First-principles data

revPBE predicts that SnSi5 (P2/m) (remark: doubtful: it includes the strain energy of another functional's geometry) has an enthalpy of formation of 0.1 eV/atom.

DFT (PBEsol) predicts that the (100) surface of BaBiO2Br (I4mm) (6.1 Å film) has a theoretical minimum vertical band gap of 1.689 eV.